DFT results

crystal & symmetry & case & theory & remark & result \\
\hline
Cu$_{2}$NiSr & R$\bar{3}$m & (11$\bar{2}$0) slab, d$_{slab}$ = 4.1 Å & PBEsol+DMFT & - & theoretical band gap E$_{g}$ 0.00 eV \\
GaIn$_{2}$Se$_{2}$S & P3m1 & neutral vacancy on the selenium sublattice (site 3 of 4), periodic cell with 36 atoms & HSE06+D3(BJ) & - & theoretical widest band gap in the vicinity of the Fermi level 1.175 eV; theoretical energy gap between occupied and unoccupied states 1.175 eV \\
BiMgBaH & P4/nmm & (101) slab, d$_{slab}$ = 8.4 Å & PET-OMAD-S (machine-learned potential) & - & E$_{surf}$ 0.55 J m⁻² \\
chalcopyrite SnCdAs$_{2}$ & - & selenium replacing cadmium, site fraction 1/8 & GGA-PBEsol & - & theoretical energy gap between occupied and unoccupied states 0.000 eV \\
Sn$_{2}$RuLa$_{5}$ & - & (010)-oriented slab, ca. 12 Å thick, in the ordered crystal's own setting & HSE & - & theoretical band gap E$_{g}$ 0.00 eV \\
CuZr$_{6}$Te$_{2}$ & P$\bar{6}$2m & - & GGA-PBEsol & - & lowest q = 0 optical phonon frequency ν$_{opt}$ (minus sign if imaginary) 100.5 cm-1 \\
BiBa$_{2}$ & I4/mmm & - & MS-PBEl & - & density of states within about 0.4 eV of the Fermi energy 0.531 states/eV per atom \\
PdNaKSe$_{2}$ & Cmc2$_{1}$ & iron replacing palladium, site fraction 1/6 & HSE & doubtful: it includes the strain energy of another functional's geometry & substitution energy 0.15 eV \\
NiSrH$_{6}$ & R$\bar{3}$m & neutral native hydrogen interstitial, periodic cell with 32 atoms & HSE & - & theoretical widest band gap in the vicinity of the Fermi level 2.201 eV; theoretical energy gap between occupied and unoccupied states 0.000 eV \\
Ru$_{3}$V$_{2}$Zr & P4/mmm & (110) slab, d$_{slab}$ = 6.3 Å & LDA & doubtful: it includes the strain energy of another functional's geometry & E$_{surf}$ 2.96 J m⁻² \\
GaAlSSe2 & Cc & - & r²SCAN & - & theoretical lowest direct bandgap 2.721 eV \\
Ga$_{2}$Ni$_{5}$Pt$_{2}$ & C2/m & - & WC & doubtful: it includes the strain energy of another functional's geometry & heat of formation -0.28 eV per atom \\